[HSE06 ΔSCF on r²SCAN+rVV10 geometries] bare Ge(100) slab with p(2×2) dimer buckling, surface Ge atom (bonded to 3 Ge, and to F of the adsorbate; 0.4 Å below the adsorbate-free surface's top heavy atom) beside reacted XeF2 (split into Xe (with no bond to the surface) and 2 × F (on Ge)), coverage = 0.78/nm2 (remark: its lab check passed, but had no case like this; a 3p hole stands in for the 3d one; other products may be lower): binding energy E_b of the germanium 3d5/2 level with respect to the vacuum level of the surface without adsorbates (calibrated to one measured line) = 34.12 eV, Ge 3d5/2 CLS relative to the substrate component = 0.30 eV